Calculated properties

| Compound | Symmetry | Functional | Result |
|---|---|---|---|
| Sr₃P₁₄ | P2₁/c | r²SCAN | ⟨q_Bader⟩(Sr) 1.54 e; ⟨q_Bader⟩(P) -0.33 e |
| LiInAs2O7 | C2 | r²SCAN | ⟨q_Bader⟩(Li) 0.93 e; ⟨q_Bader⟩(In) 2.10 e; ⟨q_Bader⟩(As) 2.88 e; ⟨q_Bader⟩(O) -1.26 e |
| Co(C₂H₈N₂)(C₂O₄) | P1̄ | r2SCAN+rVV10 | ⟨q_Bader⟩(N) -1.14 e; ⟨q_Bader⟩(H) 0.23 e; ⟨q_Bader⟩(Co) 1.37 e; ⟨q_Bader⟩(C) 1.03 e; ⟨q_Bader⟩(O) -1.25 e |
| Sr2Fe2O5 | Fmmm | r2SCAN+U | ⟨q_Bader⟩(Sr) 1.60 e; ⟨q_Bader⟩(Fe) 1.79 e; ⟨q_Bader⟩(O) -1.36 e |
| LuTiO₃ perovskite | - | r2SCAN+U | ⟨q_Bader⟩(Lu) 2.19 e; ⟨q_Bader⟩(Ti) 2.03 e; ⟨q_Bader⟩(O) -1.41 e |
| (C₄H₈O₂S₂)(C₄H₆O₄) | P1̄ | r2SCAN+rVV10 | ⟨q_Bader⟩(C) 0.34 e; ⟨q_Bader⟩(H) 0.17 e; ⟨q_Bader⟩(O) -1.27 e; ⟨q_Bader⟩(S) 1.25 e |
| Ta2NbAu2 | I4/mmm | r²SCAN | ⟨q_Bader⟩(Ta) 0.72 e; ⟨q_Bader⟩(Nb) 0.28 e; ⟨q_Bader⟩(Au) -0.86 e |
| Zr3Ti3CoAs2 | P-62m | r²SCAN | ⟨q_Bader⟩(Zr) 1.14 e; ⟨q_Bader⟩(Ti) 0.95 e; ⟨q_Bader⟩(Co) -2.41 e; ⟨q_Bader⟩(As) -1.95 e |
| VCuZnAl | P4mm | r²SCAN | ⟨q_Bader⟩(V) 0.44 e; ⟨q_Bader⟩(Cu) -0.77 e; ⟨q_Bader⟩(Zn) -0.23 e; ⟨q_Bader⟩(Al) 0.56 e |
| Ca₃Au₃Zn₈ | Immm | r²SCAN | ⟨q_Bader⟩(Ca) 1.40 e; ⟨q_Bader⟩(Au) -0.96 e; ⟨q_Bader⟩(Zn) -0.17 e |
| Y₅AuZn₂ | I4/mcm | r²SCAN | ⟨q_Bader⟩(Y) 1.34 e; ⟨q_Bader⟩(Au) -3.01 e; ⟨q_Bader⟩(Zn) -1.83 e |
| Eu2CuGe4O12 | P-1 | r2SCAN+U | ⟨q_Bader⟩(Eu) 2.18 e; ⟨q_Bader⟩(Cu) 1.29 e; ⟨q_Bader⟩(Ge) 2.49 e; ⟨q_Bader⟩(O) -1.30 e |
| Ca₃SiN | Pm3̄m | r²SCAN | ⟨q_Bader⟩(Ca) 1.37 e; ⟨q_Bader⟩(Si) -2.11 e; ⟨q_Bader⟩(N) -2.00 e |
| Zr₈Cu₃Zn | P4/mmm | r²SCAN | ⟨q_Bader⟩(Cu) -1.27 e; ⟨q_Bader⟩(Zn) -1.19 e |
| CmZrO₄ | R3̄m | r²SCAN | average QTAIM charge on Cm 2.35 e; ⟨q_Bader⟩(Zr) 2.71 e; ⟨q_Bader⟩(O) -1.27 e |
| TaZn₂Ga₄ | I4/mmm | r²SCAN | ⟨q_Bader⟩(Ta) 0.77 e; ⟨q_Bader⟩(Zn) -0.04 e; ⟨q_Bader⟩(Ga) -0.17 e |
| Mg₁₄NiCrO₁₆ | Pmmm | r2SCAN+U | ⟨q_Bader⟩(Mg) 1.74 e; ⟨q_Bader⟩(Ni) 1.18 e; ⟨q_Bader⟩(Cr) 1.46 e; ⟨q_Bader⟩(O) -1.69 e |
| Nb₂FeSi₂ | Immm | r²SCAN | ⟨q_Bader⟩(Nb) 1.03 e; ⟨q_Bader⟩(Fe) -0.46 e; ⟨q_Bader⟩(Si) -0.80 e |
| Zr₂Mn₁₇ | Cm | r²SCAN | ⟨q_Bader⟩(Zr) 1.42 e; ⟨q_Bader⟩(Mn) -0.17 e |
| La₃Ni₂IrZn₃ | P6̄2m | r²SCAN | ⟨q_Bader⟩(La) 1.29 e; ⟨q_Bader⟩(Ni) -1.04 e; ⟨q_Bader⟩(Ir) -1.43 e; ⟨q_Bader⟩(Zn) -0.12 e |
| Co₂GaAl | P4/mmm | r²SCAN | ⟨q_Bader⟩(Co) -1.13 e; ⟨q_Bader⟩(Ga) 0.25 e; ⟨q_Bader⟩(Al) 2.02 e |
| La3GaO | Pm-3m | r2SCAN+rVV10 | ⟨q_Bader⟩(La) 1.08 e; ⟨q_Bader⟩(Ga) -1.76 e; ⟨q_Bader⟩(O) -1.48 e |
| RbMnICl₂ | P2₁/m | r2SCAN+U+rVV10 | ⟨q_Bader⟩(Rb) 0.85 e; ⟨q_Bader⟩(Mn) 1.37 e; ⟨q_Bader⟩(I) -0.70 e; ⟨q_Bader⟩(Cl) -0.76 e |
| Nb₅W₄ | I4/mmm | r²SCAN | ⟨q_Bader⟩(Nb) 0.47 e; ⟨q_Bader⟩(W) -0.59 e |
| Bi2WO6 | Aea2 | r²SCAN | ⟨q_Bader⟩(Bi) 2.00 e; ⟨q_Bader⟩(W) 3.11 e; ⟨q_Bader⟩(O) -1.18 e |
| LaSc₂Ag₂ | P4/mbm | r²SCAN | ⟨q_Bader⟩(La) 0.77 e; ⟨q_Bader⟩(Sc) 1.35 e; ⟨q_Bader⟩(Ag) -1.74 e |
| RbPtIrO₆ | P312 | r²SCAN | ⟨q_Bader⟩(Rb) 0.92 e; ⟨q_Bader⟩(Pt) 1.82 e; ⟨q_Bader⟩(Ir) 2.24 e; ⟨q_Bader⟩(O) -0.83 e |
| U₂N₂Se | P3̄m1 | r²SCAN | ⟨q_Bader⟩(U) 2.16 e; ⟨q_Bader⟩(N) -1.58 e; ⟨q_Bader⟩(Se) -1.16 e |
| Ba₃Ag₂Zn₃ | Cmcm | r²SCAN | ⟨q_Bader⟩(Ba) 1.16 e; ⟨q_Bader⟩(Ag) -0.87 e; ⟨q_Bader⟩(Zn) -0.58 e |
| Sc₆WTe₂ | P6̄2m | r²SCAN | ⟨q_Bader⟩(Sc) 1.27 e; ⟨q_Bader⟩(W) -4.03 e; ⟨q_Bader⟩(Te) -1.81 e |
| Au13Al2 | P-1 | r²SCAN | ⟨q_Bader⟩(Au) -0.31 e; ⟨q_Bader⟩(Al) 2.02 e |
| Mg₃Ir₂Al₇ | C2/c | r²SCAN | ⟨q_Bader⟩(Mg) 1.57 e; ⟨q_Bader⟩(Ir) -4.90 e; ⟨q_Bader⟩(Al) 0.72 e |